With r2SCAN meta-GGA, we obtain for MgZnO$_2$(Pmc21):Al_Mg 12.5%, 2.6×10²¹ cm⁻³ (ordered alloy supercell, periodic charge-neutral doping, pristine r2SCAN lattice constants, SOC not included) (remark: not checked against measurements) a n/N$_D$ of 1. Calculations on Hf on In's site next to N on O's site in bixbyite In2O3 (Ia-3) (charge 0, on the In site with 6 O at 2.13 to 2.23 Å, atom: Hf with 1 N at 2.07 Å and 5 O at 2.07 to 2.21 Å, part of the defect) with PBEsol ΔSCF on r2SCAN geometries (remark: such values missed their lab check, which had only other elements; the frozen core may make Hf's shifts 10 to 20% too large) yield a Hf 4f core-level binding energy shift relative to substitutional Hf on the In site in charge state +1 of -0.76 eV. Calculations on Mg incorporated on the Al sublattice in InAl$_3$As$_4$ (#215) (ordered phase of the alloy) with DD-RSH-CAM (remark: may be too deep; this method missed its lab check) yield a transition level ε(0/-1) measured from the VBM of 0.32 eV and a transition level ε(0/-1) measured down from the CBM of 1.94 eV. With DD-PBE0 on HSE06 geometries, we obtain for the F–Cd complex (F$_{\mathrm{i}}$–Cd$_{\mathrm{Ga}}$) in wurtzite gallium nitride (charge -1, spin 1/2, about C1 symmetry, nucleus: Ga with 4 N at 1.94 to 1.96 Å, 1.96 Å from the atom with the most spin) a ⁶⁹Ga quadrupole coupling constant of 16.1 MHz and a net spin within the atom's Voronoi cell of -0.006 electrons. Calculations on gaseous Ti(CF3)4 (name: tetrakis(trifluoromethyl)titanium) with B2GP-PLYP-D3(BJ)//ωB97X-D3(BJ) (remark: not checked against measurements; DFT may falsely share the charge between the ion's pieces) yield an adiabatic IE to a weakly bound cationic complex of fragments of 4.20 eV. With r2SCAN + harmonic transition-state theory, we obtain for Ar interstitial migration in titanium trialuminide (#139) (kick-out configuration with Ar in place of Al at the energy minimum, transport in the fastest direction, lying within the (001) plane) (remark: not checked against measurements; the lowest interstitial has a host atom off its site, which may take a high barrier to reach; in the undisturbed crystal it would dissolve less, bind to vacancies much more strongly and perhaps move faster; one saddle of the network is mostly a move of host atoms, with an assumed prefactor; most of the impurity would be trapped at vacancies, so a measured diffusivity would be lower; reaching this path from the most stable site may cost more) a common logarithm of the diffusion constant in m² s⁻¹ at 100 °C of -25.7, a common logarithm of the diffusion constant in m² s⁻¹ at 400 °C of -17.3, a common logarithm of the diffusion constant in m² s⁻¹ at 800 °C of -13.4, a diffusion E$_a$ (local Arrhenius slope, 400 °C) of 1.40 eV and a log10 of the diffusion pre-exponential factor D$_0$ (m²/s) at 400 °C of -6.8. Calculations on I elimination from adsorbed SiF$_2$I to adsorbed SiF$_2$ on Si-terminated ZrSi$_2$(021) (lattice axes c < a < b) with rev-vdW-DF2 yield a breaking Si-I bond distance at the TS of 3.06 angstrom, a magnitude of the imaginary vibrational wavenumber at the saddle point, slab kept rigid of 8 cm-1, a net Bader charge on the adsorbate in the activated complex of -0.53 e and a ZPE(TS) − ZPE(reactant state) of -0.03 eV. Calculations on the vacancy–Mg complex (Vac$_{\mathrm{Ga}}$–Mg$_{\mathrm{Ga}}$) in beta-gallium oxide (on the 4-fold O-coordinated Ga site (mean Ga–O 1.84 Å) and the 6-fold O-coordinated Ga site (mean Ga–O 2.00 Å), magnetic moment 1 μB in the +1 charge state and 2 μB in the 0 state, metastable configuration for charges +1 and 0) with DD-r2SCAN + one-dimensional multiphonon theory with HSE06 coupling (remark: the same atoms are lower as another defect; may be a broken-symmetry spin state; one charge is never the lowest (negative U); the pair isn't bound at some charges; the host also self-traps holes; from an extrapolated curve; such values missed their lab check badly, and real capture can be far faster) yield a hole trapping cross-section at room temperature, direct multiphonon mechanism, trap charge 0 before capture of 6.2e-16 cm².